DFT results

| crystal | space group | case | expt. | functional | result |
|---|---|---|---|---|---|
| ordered AlAs0.875Sb0.125 | Pm, #6 | - | - | TPSS | hole eff. mass (directional harmonic avg.) 0.317 m_0 |
| PbSiGe2 | P-4m2 | - | - | r²SCAN | electronic density of states near the Fermi level (within about 0.2 eV) 0.056 states/eV per atom |
| Y3In3AlGaN8 | Cm, #8 | -1.2% strain applied along the [001] axis | - | PET-OMAD-S (machine-learned potential) | strain-induced change in total energy 1.051 meV atom⁻¹; σ (uniaxial, tension positive) -2.247 GPa |
| InS | C2/m | -1% biaxial strain in the (001) plane | - | revPBE+D3(BJ) | lowest optical phonon frequency at Γ (imaginary shown as negative) 47.84 cm^-1 |
| GeBi2Te4 | R-3m | at 3 GPa | GeBi2Te4 (R-3m) at ambient pressure: band gap = 0.18 eV | GGA-PBE | calculated smallest valence-to-conduction band gap at the same k-point 0.370 eV |
| ordered W0.5Mo0.5Te2 | - | 2D sheet, biaxially strained in plane by +0.5% | - | HSE06@PBE | ionization potential 4.88 eV |
| yttrium hafnate pyrochlore | - | - | - | GGA-PBEsol | a-axis lattice constant 10.39 Å; crystal density 7.668 g/cm³; mean nearest-neighbour (NN) spacing 2.108 Å; minimum first-shell distance around O 2.055 Å; longest O bond length in the first coordination shell 2.249 Å |
| CoRu2Ni | P-6m2, #187 | - | - | GGA-PBE | c-axis Drude plasma frequency 4.258 eV; ρ0λ averaged over transport directions 6.289 10⁻¹⁶ Ω m²; ρ0λ within the basal plane 5.228 10⁻¹⁶ Ω m²; ρ × λ parallel to the c axis 10.59 10⁻¹⁶ Ω m² |